r²SCAN+rVV10 predicts that KHfSeS [P21/m] has a net spin moment of 0.0 Bohr magnetons per atom.
DFT-r2SCAN predicts that BaH2TeO2F4 [Pmn21] has a hydrostatic piezoelectric strain constant of 2.6 pC/N, a minimum principal strain per unit electric field along the polar axis of -3.6 pC/N, a largest shear component of the piezoelectric tensor dij of 25.3 pC/N and a max. thickness-shear k² of 4.2 %.
phonons alone in PBEsol, at 300 K gives Zr2SiAsPo2 [P-4m2] an electron MFP at room temperature of 13.9 nm.
DFT-r2SCAN predicts that Sr2CdZn3P4 [Pm] has a mean atomic volume of 21 Å³ per atom.
DFT-r2SCAN gives magnesium oxide (MgO) [Fm-3m] an electron effective mass for density of states calculations of 0.37 mₑ, a lightest principal electron mass of 0.37 mₑ, an effective electron mass mn* in the direction of largest mass of 0.37 mₑ, an energy of the next band above the CBM at the same k-point, relative to the CBM of 5.00 eV, a hole DOS mass of 5.04 mₑ and a smallest principal effective mass of holes of 2.25 mₑ.
an optimally tuned hybrid (PBE-based) gives orthorhombic indium monosulfide [Pnnm] a tuned short-range Fock exchange fraction α of 23.2 % and a spread of the WF selected for tuning of 2.70 Å².
r²SCAN+D4, at 0 K, by one route gives LiBiTe2 [Cm] a spontaneous electric polarisation (Ps) of 39.6 μC/cm².
r²SCAN+rVV10 gives MoTeO6 [R-3] an ε(0) of 53.